Calculated properties

Formula  Symmetry  Theory  Bulk modulus [GPa]
Ba4Na5K3O8  No. 164  r2SCAN+rVV10  50
RbTiTe2  R-3m  DFT (PBEsol)  37
Ga4O5  No. 12  DFT (r2SCAN)  130
MnSiTe3  No. 163  DFT (r2SCAN)  39
Ta5MoTe4  Cmmm  DFT-LDA  71
Mo3HgTe3  No. 176  DFT (r2SCAN)  18
V8Si3Te7  No. 38  DFT (PBEsol)  35
Rb2CuI3  Pnma  DFT (r2SCAN)  14